Simulation summary

compound; system; method; remark; result
TaCl5 adsorbed on hydroxylated bixbyite In2O3(111), with 3.4 bridging OH per nm²; coverage 0.56 per nm², intact; r2SCAN+rVV10; a bond of the surface opens; "shortest bond from adsorbate Cl to surface In 2.71 Å; shortest bond from adsorbate Ta to surface O 1.80 Å; largest change in Ta–Cl bond distance upon adsorption 0.340 Å"
WCl5 on the bare In0.5Ga0.5As(110) surface; molecularly adsorbed at 0.69 per nm²; r2SCAN+rVV10; "the gap nearly closes, so it's sensitive to the cell and method; the alloy is an ordered stand-in"; "shortest bond from adsorbate Cl to surface In 2.73 Å; shortest bond from adsorbate W to surface As 2.65 Å; shortest bond from adsorbate Cl to surface Ga 2.58 Å; largest change in W–Cl bond distance upon adsorption 0.195 Å"